Within DFT (PBEsol), Y2Sc2BiTe3 (space group Cmmm) is found to have a volume of 26.9 Å³/atom.